r2SCAN+D3(BJ)-ATM gives a neutral Cu antisite on the Sn site (next to 2 Au, 2 Cu and 8 Pd) in Sn$_3$Cu$_2$AuPd$_6$ (space group Pmmm, #47) (24-atom supercell, elemental reference states) a ΔE$_f$ of 0.59 eV.
PET-OMat-S (machine-learned potential) gives a neutral Pt-on-Pd antisite in FePtPdNi5 (space group Pmmm) (32-atom cell, from the pure elements) a ΔE$_f$ of -0.33 eV.
PBEsol predicts that a neutral Ga-site vacancy (site 2 of 2) in ordered In$_{0.125}$Ga$_{0.375}$Al$_{0.5}$As (space group C2, #5) (32-atom supercell, elemental reference states) has a ΔE$_f$ of 3.25 eV.
PBEsol predicts that a neutral Ti vacancy in TiNb4C4 (space group I4/m) (36-atom cell, from the pure elements) has a ΔE$_f$ of 4.07 eV.
PET-OMat-S (machine-learned potential) gives a neutral S-site vacancy (site 3 of 4) in Zn$_4$Hg$_3$S$_7$ (space group I-4m2, #119) (28-atom supercell, elemental reference states) a ΔE$_f$ of 1.58 eV.
PBEsol gives a neutral Ba-site vacancy in Sn$_3$LaBa$_4$O$_{12}$ (space group Im-3m, #229) (40-atom supercell, elemental reference states) a ΔE$_f$ of 8.70 eV.
r2SCAN+rVV10+SOC predicts that a neutral Pd-on-Al antisite (10-fold site) in SrPd4Al8 (space group C2/m) (26-atom cell, from the pure elements) has a ΔE$_f$ of -0.13 eV.
optB88-vdW gives a neutral Ge-site vacancy (site 1 of 3) in Pt$_3$NbCa$_2$Ge$_4$ (space group P-4m2, #115) (30-atom supercell, elemental reference states) (remark: doubtful: it includes the strain energy of another functional's geometry) a ΔE$_f$ of 0.44 eV.
r2SCAN+SOC predicts that a neutral Sb-site vacancy (4-fold site) in SnIr$_4$Sr$_2$Sb$_3$ (space group P-4m2, #115) (30-atom supercell, elemental reference states) (remark: doubtful: it includes the strain energy of another functional's geometry) has a ΔE$_f$ of 2.77 eV.
r2SCAN+SOC predicts that a neutral Sb antisite on the Ta site in TaZr$_5$Sb$_2$ (space group C2/c, #15) (32-atom supercell, elemental reference states) (remark: doubtful: it includes the strain energy of another functional's geometry) has a ΔE$_f$ of -2.00 eV.
PBEsol predicts that a neutral F-site vacancy (site 2 of 5) in TiZr$_2$NaF$_{11}$ (space group C2/m, #12) (30-atom supercell, elemental reference states) has a ΔE$_f$ of 5.81 eV.
r2SCAN predicts that a neutral Ge antisite on the Co site in Co$_2$La$_5$Ge (space group Fmmm, #69) (32-atom supercell, elemental reference states) has a ΔE$_f$ of -2.46 eV.
LDA gives a neutral As-site vacancy (site 3 of 3) in ordered Ga$_{0.2}$Al$_{0.8}$P$_{0.4}$As$_{0.6}$ (space group R3m, #160) (70-atom supercell, elemental reference states) (remark: doubtful: it includes the strain energy of another functional's geometry) a ΔE$_f$ of 3.55 eV.
PBEsol predicts that the neutral Zn self-interstitial in AlZnMg$_6$ (space group C2/m, #12) (32-atom supercell, elemental reference states) has a ΔE$_f$ of 0.81 eV.
SevenNet-0 (machine-learned potential) predicts that a neutral Bi antisite on the Ti site (site 2 of 2) in Ti$_4$GeC$_2$Bi (space group P-6m2, #187) (32-atom supercell, elemental reference states) has a ΔE$_f$ of 4.15 eV.
PET-OMat-S (machine-learned potential) predicts that a neutral Si vacancy in V3SiC (space group Pnma) (40-atom cell, from the pure elements) has a ΔE$_f$ of 3.18 eV.